Computed values

| compound | space group | functional | formation energy per atom [eV atom⁻¹] |
|---|---|---|---|
| CaAg$_2$In | No. 225 | r2SCAN-L | -0.28 |